{"compound": "Cs2Ti(IO3)6", "space_group": "R-3", "system": "at 300 K", "method": "r2SCAN meta-GGA", "percentage ratio of third-order to harmonic forces under classical thermal sampling": 17, "four-phonon percentage of the total scattering rate of heat-carrying phonons": 13, "coherence contribution to lattice thermal conductivity in percent": 33}